compound & symmetry & system & measured & method & computed electronic band gap [eV] \\
\hline
intermetallic Mg$_2$Sc$_2$Cu & I4/mmm & ε_[100] = -0.5%, uniaxial & - & HSE03 & 0.00 \\
ScGa6AlN8 & P-42m & - & - & HISS+SOC & 4.48 \\
SiO2 & C2221 & at 6 GPa & SiO2 (quartz, P3121) at ambient pressure: band gap 9.0 eV (approximate) & DFT-HSE06 & 7.83 \\
potassium indium bromide KIn$_2$Br$_3$ & Immm & - & - & DFT-HSE06 & 2.71 \\
intermetallic Zn$_2$PtAg & Pmmm & - & - & optB88-vdW & 0.00 \\
Mg$_2$AsP$_7$ & P1 & +1% isotropic strain within the (001) plane & - & DFT-HSE06 & 1.10 \\
LaYOs2Ge2Si4 & Amm2 & - & - & DFT-PBEsol & 0.00 \\
Sn$_3$Si$_4$C$_3$ & R3m & - & - & r2SCAN+SOC & 0.00 \\
intermetallic Ti$_3$IrPdIn$_3$ & P$\bar{6}$ & - & - & DFT-HSE06 & 0.00 \\
NaSc2BiO6 & R3 & at 16 gigapascals & - & DFT-HSE06 & 3.86 \\
intermetallic Y$_3$Ru$_2$Pt & P4/mmm & at the lattice parameters of Y$_3$Ru$_2$Ni & - & DFT-HSE06 & 0.00 \\
Cd$_3$Sc$_3$P$_3$SeS$_2$ & Cm & - & - & DFT-HSE06 & 2.84 \\
KGeAs & R3m & - & - & r2SCAN+D3(BJ) & 0.75 \\
intermetallic Ti$_2$Ni$_3$ & C2/m & at the lattice parameters of Ti$_2$Au$_3$ & - & HSEsol & 0.00 \\
8H-carborundum & P6$_3$mc & +1% isotropic strain within the (0001) plane & unstrained SiC (8H, P63mc): band gap 2.86 eV (indirect, exciton gap) & DFT (LDA) & 1.69 \\
intermetallic W$_2$NiPt & Pmmm & at the lattice parameters of W$_2$RuPt & - & DFT-HSE06 & 0.00 \\
Mg2LiInSe4 & Cm & - & - & DFT-HSE06 & 2.27 \\
intermetallic YRhPtZn & F$\bar{4}$3m & - & - & DFT-HSE06 & 0.00 \\
SbLaO$_3$ & R3m & - & - & vdW-DF-cx & 3.19 \\
tin hafnium oxide SnHfO$_3$ & R$\bar{3}$c & - & - & DFT-HSE06 & 2.92 \\
Sr2PtH4 & I4/mmm & - & - & DFT-HSE06 & 1.35 \\
intermetallic Co$_3$PtAl$_4$ & R3 & - & - & TM & 0.00 \\
intermetallic Ca$_4$AgZn & P4/mmm & - & - & DFT-HSE06 & 0.00 \\
LaRu2BGe2 & P4/mmm & - & - & HISS & 0.00 \\
Ba$_2$Te$_2$SeS & P1 & +2.4% (001) biaxial strain, out-of-plane dimension fixed & - & DFT-HSE06 & 1.45 \\
SnSiGe$_5$C & Pm & - & - & DFT-PBEsol & 0.00 \\
Y$_2$IrNiB$_2$N$_2$ & P$\bar{4}$m2 & - & - & vdW-DF-cx & 0.00 \\
Al2In2CaBaTe8 & P422 & - & - & r2SCAN+D4 & 1.13 \\
LiCuGa$_2$Se$_2$S$_2$ & C2 & +1.2% isotropic strain within the (010) plane & - & DFT-HSE06 & 2.49 \\
cadmium gallium bismuth sulfide CdGa$_4$Bi$_4$S & R3m & - & - & DFT-HSE06 & 0.00 \\
Ca$_5$Se$_4$Te & I4/m & -3% (001) biaxial strain, out-of-plane dimension fixed & - & M06 & 3.55 \\
intermetallic MoPt$_3$ & Pmmn & +0.8% isotropic strain within the (100) plane & - & DFT-PBEsol & 0.00 \\